| Formula | Space group | System | Method | Remark | Result |
|---|---|---|---|---|---|
| Cu5Pd | P-62m | - | DFT (r2SCAN) | - | product of resistivity and electron mean free path along the c direction 9.546 10⁻¹⁶ Ω m² |
| AlRh2Mo | P4/mmm | - | DFT (PBEsol) | - | product of resistivity and electron mean free path along the c direction 14.99 10⁻¹⁶ Ω m²; polycrystalline Poisson's ratio ν (Hill average) 0.262; longitudinal sound speed in the polycrystalline material 6.665 km s⁻¹; transverse elastic wave velocity in the polycrystal 3.787 km s⁻¹; Debye temperature from elastic constants 523.9 K |
| Al3NbTi2 | P-3m1 | - | DFT (r2SCAN) | - | product of resistivity and electron mean free path along the c direction 13.85 10⁻¹⁶ Ω m² |
| Nb4CN | P-3m1 | - | DFT (r2SCAN) | - | product of resistivity and electron mean free path along the c direction 10.19 10⁻¹⁶ Ω m² |
| AuInGa2 | P4/mmm | on the lattice of AuInSn2 | DFT (PBEsol) | - | product of resistivity and electron mean free path along the c direction 10.88 10⁻¹⁶ Ω m² |
| Zn2AuYGe | I4mm | - | DFT (r2SCAN) | - | product of resistivity and electron mean free path along the c direction 27.45 10⁻¹⁶ Ω m² |
| Al3AgCo2 | P4/mmm | - | r2SCAN+rVV10 | - | product of resistivity and electron mean free path along the c direction 11.23 10⁻¹⁶ Ω m² |
| ZnPtLa2Si2 | P-6m2 | - | DFT (r2SCAN) | doubtful: two programs disagree under PBEsol | product of resistivity and electron mean free path along the c direction 37.95 10⁻¹⁶ Ω m² |
| BaAgC2 | P4/mmm | - | DFT (r2SCAN) | - | product of resistivity and electron mean free path along the c direction 17.50 10⁻¹⁶ Ω m² |
| Ga2Rh3Ca | P6/mmm | - | DFT (PBEsol) | - | product of resistivity and electron mean free path along the c direction 6.177 10⁻¹⁶ Ω m²; polycrystalline Poisson's ratio ν (Hill average) 0.296; longitudinal sound speed in the polycrystalline material 5.386 km s⁻¹; transverse elastic wave velocity in the polycrystal 2.899 km s⁻¹; Debye temperature from elastic constants 376.0 K |
| Au2Sn | P4/nmm | - | DFT (PBEsol) | - | product of resistivity and electron mean free path along the c direction 10.27 10⁻¹⁶ Ω m² |
| Sr2Ir2GaSi | P4mm | - | DFT (r2SCAN) | - | product of resistivity and electron mean free path along the c direction 21.17 10⁻¹⁶ Ω m² |
| SnCuBaGe2 | I4mm | - | DFT (PBEsol) | - | product of resistivity and electron mean free path along the c direction 55.68 10⁻¹⁶ Ω m² |
| YCuNiP2 | I-4m2 | - | DFT (PBEsol) | - | product of resistivity and electron mean free path along the c direction 6.813 10⁻¹⁶ Ω m² |
| Mg2Ge (magnesium germanide) | P4/nmm | - | DFT (r2SCAN) | - | product of resistivity and electron mean free path along the c direction 39.08 10⁻¹⁶ Ω m² |
| Co2HfSi2 | I4/mmm | - | DFT (PBEsol) | - | product of resistivity and electron mean free path along the c direction 8.123 10⁻¹⁶ Ω m² |